trigonal TiTa₂NbCo₈ [P3m1], neutral V_Co (site 3 of 4), supercell of 36 atoms / GGA-PBEsol / density of electronic states g(E) within roughly 0.4 eV on either side of the Fermi level: 1.399 states/eV per atom / spin polarization near the Fermi level: -5.68 % / largest local magnetic moment (spin contribution): 0.840 Bohr magnetons
TaTiAl8 [P2/m], Ga substituting for Al (site 1 of 4), 1 in 32 / r2SCAN+SOC / density of electronic states g(E) within roughly 0.4 eV on either side of the Fermi level: 0.473 states/eV per atom
C15 TaV2 [Fd-3m], Ti substituting for Ta, 1 in 8 / GGA-PBEsol (remark: doubtful) / density of electronic states g(E) within roughly 0.4 eV on either side of the Fermi level: 1.110 states/eV per atom
orthorhombic NiSi [Pmmn] / r2SCAN+SOC / density of electronic states g(E) within roughly 0.4 eV on either side of the Fermi level: 0.260 states/eV per atom
orthorhombic Ag₃In₄ [Amm2], Cd_In (11-fold site), 25% Cd-doped / AM05 / density of electronic states g(E) within roughly 0.4 eV on either side of the Fermi level: 0.320 states/eV per atom
trigonal TaNbAl₁₀ [P312] / DFT-LDA (remark: doubtful) / density of electronic states g(E) within roughly 0.4 eV on either side of the Fermi level: 0.492 states/eV per atom
orthorhombic Ag₆SiSb [Pmm2] / PBE+D3(BJ) / density of electronic states g(E) within roughly 0.4 eV on either side of the Fermi level: 0.253 states/eV per atom
hexagonal NbMoN₂ [P6₃/mmc], C_N, 1 out of 16 / GGA-PBE / density of electronic states g(E) within roughly 0.4 eV on either side of the Fermi level: 0.327 states/eV per atom